Computed values

Task: estimate the r2SCAN+rVV10//rev-vdW-DF2 result for the reaction CNH2* → NH2* + C* on Rh(111) precovered with 4.0 C per nm² (1.01 nm² cell) (remark: the same calculation in rev-vdW-DF2 missed its lab check on clean surfaces' barriers; the layer rearranges into a higher form than its reference, and a lower one may exist; the slab's lower magnetic state isn't used).
Answer: activation energy (Ea) relative to the adsorbed reactant state 2.02 eV, transition-state energy relative to the separately adsorbed products 1.20 eV and transition-state energy relative to that on the clean surface, both referenced to the gas phase 0.50 eV

Task: estimate the RPBE//rev-vdW-DF2 result for the reaction cyclo[C(CH2CH3)CH(O)CHCHCHCH]* → PhEt* + O* on Ru(10-15) (PhEt: ethylbenzene).
Answer: activation energy (Ea) relative to the adsorbed reactant state 0.09 eV

Q: What does r2SCAN+rVV10//rev-vdW-DF2 give for the reaction Mo(N(CH3)2)2* → Mo(CH3NCH2)(N(CH3)2)* + H* on Mo(110) (remark: the same calculation in rev-vdW-DF2 missed its lab check)?
A: The activation energy (Ea) relative to the adsorbed reactant state is 0.84 eV.

Task: estimate the rev-vdW-DF2 result for the reaction SiFI* → SiF* + I* on Si-terminated tetragonal MoSi2(112) (remark: this method missed its lab check).
Answer: activation energy (Ea) relative to the adsorbed reactant state 0.06 eV